DFT results

| compound | case | theory | remark | Bader charge of C (ground state) [e] | Bader charge of C (with the core hole, counting its charge) [e] | adsorbate's gain of Bader electrons with the core hole (which overstates the charge transfer) |
|---|---|---|---|---|---|---|
| α-cristobalite SiO2(101) with 2.4 OSiMe3 and 2.4 OH per nm² | C atom (in C3H6O; bonded to 3 H and C; one of 2 alike) of reacted acetone (turned into C4H9O (with CH3 from the slab, on Si)), coverage 0.61 per nm² | r2SCAN on r2SCAN+rVV10 geometries | one of several forms of this termination; other products may be lower | 0.01 | -1.12 | 0.23 |
| adsorbate-free Ru(0001) | C atom (in C6H14N; bonded to H, N and 2 C; one of 2 alike) of the adsorbed product of the step SiH3(NiPr2) → SiH3* + NiPr2*, surface coverage 0.99 nm⁻² | r2SCAN on r2SCAN+rVV10 geometries | the product may have lower forms | 0.42 | -0.68 | 0.62 |